Simulation summary

* C occupying an interfacial Si site in the coincidence-matched Si-terminated CoSi2(111)/Ti(0001) heterostructure, one solute atom per 0.86 nm², matched at 7:12 surface cells, rotated by 10.9°, Ti strained by -2.2% and -2.2%: r2SCAN (remark: not checked against measurements; an idealized interface, with no sites tried inside the Ti; the partner has distorted; the fracture surfaces are metastable; the host has moments that may be an artifact; the interface was relaxed in a higher electronic state; a lower, rearranged form isn't counted; the conductor would break within itself first) free-surface segregation energy from a substitutional site in bulk CoSi2 (negative if bound) (solute on the CoSi2 fracture surface) -0.86 eV